DFT results

GGA-PBEsol predicts that Al_B (6-fold site) in hexagonal B3 Ir1 in P6_3/mmc, no. 194 (1 in 54) has a substitution energy of 2.27 eV.
r2SCAN+rVV10 predicts that Ag_Si in modified spinel magnesium orthosilicate (1 in 8) has a substitution energy of 12.09 eV.